Simulation summary

breaking of the Si-O bond in a cluster model of SiO2, Si(OSiH3)3-OH, by H3PO4 with H3O⁺ participation in the aqueous phase, with 3 extra water molecules treated explicitly, 1 mol L⁻¹ preassembled etchant, via an associative pathway
functional: ωB97M-V/SMD//B3LYP-D4
remark: this method missed its lab check
electronic energy of the reactant complex relative to the separated reactants: -37.6 kJ/mol
electronic energy of the first transition state relative to the separated reactants (Si-O forms and H transfer): -6.0 kJ/mol
electronic energy of the intermediate relative to the separated reactants (adduct): -24.0 kJ/mol
electronic energy of the second transition state relative to the separated reactants (Si-O breaks): -11.6 kJ/mol
electronic energy of the product complex relative to the separated reactants: -53.8 kJ/mol

aqueous cleavage of the Si-N bond of Si(NH2)2-NH in the ring Si(NH2)2NH(SiH2NH)2 (a cluster model of silicon nitride) by water, associative route in pure H₂O, 3 explicit waters in addition to the reactants
functional: ωB97M-V/SMD//B3LYP-D4
remark: this method missed its lab check
electronic energy of the reactant complex relative to the separated reactants: -41.2 kJ/mol
electronic energy of the first transition state relative to the separated reactants (Si-O forms): 26.2 kJ/mol
electronic energy of the first intermediate relative to the separated reactants (adduct): -66.4 kJ/mol
electronic energy of the second transition state relative to the separated reactants (H transfer): -20.0 kJ/mol
electronic energy of the second intermediate relative to the separated reactants (adduct): -28.1 kJ/mol
electronic energy of the third transition state relative to the separated reactants (Si-N breaks and H transfer): -22.0 kJ/mol

HF2⁻-mediated Si–O bond scission in aqueous Si(OH)3-OGa(OH)2(H2O) (a molecular model of gallium silicate), 3 added explicit waters, c(etchant) = 1 mol/L, along the associative path
functional: ωB97M-V/SMD//B3LYP-D4
remark: this method missed its lab check; includes the metal's uptake of water; the metal may hold too few waters; forms with a further bridge, which can be much lower, were left out
electronic energy of the reactant complex relative to the separated reactants: -91.4 kJ/mol
electronic energy of the first transition state relative to the separated reactants (Si-F forms): -60.5 kJ/mol
electronic energy of the first intermediate relative to the separated reactants (adduct): -62.4 kJ/mol
electronic energy of the second transition state relative to the separated reactants (2 H transfers): -43.5 kJ/mol
electronic energy of the second intermediate relative to the separated reactants (adduct): -89.0 kJ/mol
electronic energy of the third transition state relative to the separated reactants (Si-O breaks): -73.9 kJ/mol

the aqueous oxidation of the Ga-P bond of GaCl2(H2O)-PH2 (a cluster model of GaP) by H2O2, 3 further explicit waters, etchant at 1 mol/L, multistep oxidation
functional: ωB97M-V/SMD//B3LYP-D4
remark: this method missed its lab check; includes the metal's uptake of water; the metal may hold too few waters
electronic energy of the reactant complex relative to the separated reactants: -51.0 kJ/mol
electronic energy of the first intermediate relative to the separated reactants (with the bond whole and no new group other than water on the metal after the oxidant has split): -387.8 kJ/mol
electronic energy of the second transition state relative to the separated reactants (H transfer): -370.3 kJ/mol
electronic energy of the second intermediate relative to the separated reactants (with the bond whole and no new group other than water on the metal after the oxidant has split): -375.3 kJ/mol
electronic energy of the third transition state relative to the separated reactants (Ga-O forms): -365.8 kJ/mol
electronic energy of the third intermediate relative to the separated reactants (with the bond whole and a new group other than water on the metal after the oxidant has split): -371.6 kJ/mol

HF2⁻-mediated Ga–N bond breaking with NH4⁺ participation in the GaN model compound Ga(OH)2(H2O)-NHGa(OH)2(H2O) in water, 1 M pre-complexed etchant, +3 explicit H2O, new metal-ligand bond forms first
functional: ωB97M-V/SMD//B3LYP-D4
remark: this method missed its lab check; includes the metal's uptake of water; the metal may hold too few waters; forms with a further bridge, which can be much lower, were left out
electronic energy of the reactant complex relative to the separated reactants: -85.8 kJ/mol
electronic energy of the first transition state relative to the separated reactants (Ga-F forms): -72.9 kJ/mol
electronic energy of the first intermediate relative to the separated reactants (with the bond whole and a new group other than water on the metal): -100.6 kJ/mol
electronic energy of the second transition state relative to the separated reactants (Ga-F forms): -85.7 kJ/mol
electronic energy of the second intermediate relative to the separated reactants (with the bond whole and a new group other than water on the metal): -123.0 kJ/mol
electronic energy of the third transition state relative to the separated reactants (Ga-N breaks): -58.6 kJ/mol

aqueous cleavage of the Si-H bond of Si(SiH3)(NH2)(OH)-H (a cluster model of silicon with nitrogen) by HF2⁻, 3 added explicit waters, c(etchant) = 1 mol/L, along the associative path
functional: ωB97M-V/SMD//B3LYP-D4
remark: this method missed its lab check
electronic energy of the reactant complex relative to the separated reactants: -44.7 kJ/mol
electronic energy of the first transition state relative to the separated reactants (Si-F forms): -35.2 kJ/mol
electronic energy of the first intermediate relative to the separated reactants (adduct): -96.5 kJ/mol
electronic energy of the second transition state relative to the separated reactants (Si-O forms and H transfer): -24.4 kJ/mol
electronic energy of the second intermediate relative to the separated reactants (adduct): -57.2 kJ/mol
electronic energy of the third transition state relative to the separated reactants (Si-H breaks and H transfer): -14.9 kJ/mol

aqueous cleavage of the Si-O bond of Si(OH)3-OCH3 (a cluster model of deposited SiO2) by HF2⁻, 3 added explicit waters, c(etchant) = 1 mol/L, along the associative path
functional: ωB97M-V/SMD//B3LYP-D4
remark: this method missed its lab check
electronic energy of the reactant complex relative to the separated reactants: -60.9 kJ/mol
electronic energy of the first transition state relative to the separated reactants (Si-F forms and H transfer): -30.8 kJ/mol
electronic energy of the first intermediate relative to the separated reactants (adduct): -54.9 kJ/mol
electronic energy of the second transition state relative to the separated reactants (H transfer): -25.9 kJ/mol
electronic energy of the second intermediate relative to the separated reactants (adduct): -57.8 kJ/mol
electronic energy of the third transition state relative to the separated reactants (Si-O breaks): -55.5 kJ/mol

Si–C bond scission by water in the low-k SiOCH cluster model Si(OSiH3)(OH)2–CH3 under aqueous conditions, associative route in pure H₂O, 3 explicit waters in addition to the reactants
functional: ωB97M-V/SMD//B3LYP-D4
remark: this method missed its lab check
electronic energy of the reactant complex relative to the separated reactants: -38.8 kJ/mol
electronic energy of the first transition state relative to the separated reactants (Si-O forms and 2 H transfers): 47.3 kJ/mol
electronic energy of the first intermediate relative to the separated reactants (adduct): 41.3 kJ/mol
electronic energy of the second transition state relative to the separated reactants (2 H transfers): 55.4 kJ/mol
electronic energy of the second intermediate relative to the separated reactants (adduct): 12.1 kJ/mol
electronic energy of the third transition state relative to the separated reactants (Si-C breaks and 2 H transfers): 148.8 kJ/mol

Si–O bond cleavage in Si(OH)3-OAs(OH)2 (a cluster model of As-doped oxide) by aqueous HF, 3 added explicit waters, c(etchant) = 1 mol/L, along the associative path
functional: ωB97M-V/SMD//B3LYP-D4
remark: this method missed its lab check
electronic energy of the reactant complex relative to the separated reactants: -44.1 kJ/mol
electronic energy of the first transition state relative to the separated reactants (Si-F forms): -11.6 kJ/mol
electronic energy of the intermediate relative to the separated reactants (adduct): -36.6 kJ/mol
electronic energy of the second transition state relative to the separated reactants (Si-O breaks and H transfer): -20.4 kJ/mol
electronic energy of the product complex relative to the separated reactants: -69.3 kJ/mol

the aqueous cleavage of the Ge-H bond of GeH(SiH3)F-H (a cluster model of SiGe) by water, 3 further explicit waters, in pure water, associative path
functional: ωB97M-V/SMD//B3LYP-D4
remark: this method missed its lab check
electronic energy of the reactant complex relative to the separated reactants: -25.8 kJ/mol
electronic energy of the intermediate relative to the separated reactants (adduct): -29.3 kJ/mol
electronic energy of the second transition state relative to the separated reactants (Ge-H breaks and 4 H transfers): 102.8 kJ/mol
electronic energy of the product complex relative to the separated reactants: -20.5 kJ/mol

Si-O bond breaking by HCl in the water-solvated Si(CH3)3-OSiH3 cluster model of a low-permittivity organosilicate, microsolvated by 3 additional H2O, c(preassociated etchant) = 1 mol/L, direct path without an adduct
functional: ωB97M-V/SMD//B3LYP-D4
remark: this method missed its lab check
electronic energy of the reactant complex relative to the separated reactants: -30.1 kJ/mol
electronic energy of the transition state relative to the separated reactants (Si-Cl forms, Si-O breaks and 2 H transfers): 35.0 kJ/mol
electronic energy of the product complex relative to the separated reactants: -1.7 kJ/mol

the aqueous cleavage of the Si-Si bond of SiH3-SiH3 (a cluster model of silicon) by HF2⁻, 3 further explicit waters, etchant at 1 mol/L, associative path
functional: ωB97M-V/SMD//B3LYP-D4
remark: this method missed its lab check
electronic energy of the reactant complex relative to the separated reactants: -15.6 kJ/mol
electronic energy of the first transition state relative to the separated reactants (Si-F forms and 2 H transfers): 15.6 kJ/mol
electronic energy of the first intermediate relative to the separated reactants (adduct): 5.8 kJ/mol
electronic energy of the second intermediate relative to the separated reactants (with the bond broken and a new group on the center): 42.3 kJ/mol
electronic energy of the third transition state relative to the separated reactants (Si-F forms and H transfer): 43.2 kJ/mol
electronic energy of the third intermediate relative to the separated reactants (with the bond broken and a new group on the center): 31.6 kJ/mol

breaking of the Ge-O bond in a cluster model of GeO2, GeCl(OH)2-OGeH3, by HF with H3O⁺ participation in the aqueous phase, with 3 extra water molecules treated explicitly, 1 mol L⁻¹ preassembled etchant, via an associative pathway
functional: ωB97M-V/SMD//B3LYP-D4
remark: this method missed its lab check
electronic energy of the reactant complex relative to the separated reactants: -46.3 kJ/mol
electronic energy of the first transition state relative to the separated reactants (Ge-F forms and H transfer): -36.7 kJ/mol
electronic energy of the first intermediate relative to the separated reactants (adduct): -64.0 kJ/mol
electronic energy of the second transition state relative to the separated reactants (H transfer): -54.0 kJ/mol
electronic energy of the second intermediate relative to the separated reactants (adduct): -77.6 kJ/mol
electronic energy of the third transition state relative to the separated reactants (Ge-O breaks): -50.2 kJ/mol

the aqueous cleavage of the Si-Ge bond of SiH-Ge at a corner of a ten-atom cage cut from silicon and capped with H, as on a (111) face, with Si elsewhere (a cluster model of SiGe) by OH⁻, 3 further explicit waters, etchant at 1 mol/L, direct path with no adduct
functional: ωB97M-V/SMD//B3LYP-D4
remark: this method missed its lab check
electronic energy of the reactant complex relative to the separated reactants: -25.2 kJ/mol
electronic energy of the first transition state relative to the separated reactants (Si-O forms, Si-Ge breaks and H transfer): -0.9 kJ/mol
electronic energy of the intermediate relative to the separated reactants (with the bond broken and a new group on the center): -61.6 kJ/mol
electronic energy of the second transition state relative to the separated reactants (H transfer): -10.7 kJ/mol
electronic energy of the product complex relative to the separated reactants: -87.6 kJ/mol

H3PO4-facilitated reaction of water with Si(OH)3-SiH3 (a silicon cluster model) that breaks the Si–Si bond in aqueous solution, 3 added explicit waters, c(etchant) = 1 mol/L, along the associative path
functional: ωB97M-V/SMD//B3LYP-D4
remark: this method missed its lab check
electronic energy of the reactant complex relative to the separated reactants: -44.0 kJ/mol
electronic energy of the first transition state relative to the separated reactants (Si-O forms): 5.2 kJ/mol
electronic energy of the intermediate relative to the separated reactants (adduct): 3.6 kJ/mol
electronic energy of the second transition state relative to the separated reactants (Si-Si breaks and 3 H transfers): 46.6 kJ/mol
electronic energy of the product complex relative to the separated reactants: -144.3 kJ/mol

silicon–bromine bond cleavage by HF in aqueous media on a halogen-etched silicon surface modeled as a Si(SiH3)3–Br cluster, no further explicit waters, etchant at 1 mol/L, direct path with no adduct
functional: ωB97M-V/SMD//B3LYP-D4
remark: this method missed its lab check
electronic energy of the reactant complex relative to the separated reactants: -4.5 kJ/mol
electronic energy of the transition state relative to the separated reactants (Si-F forms, Si-Br breaks and H transfer): 116.4 kJ/mol
electronic energy of the product complex relative to the separated reactants: -6.2 kJ/mol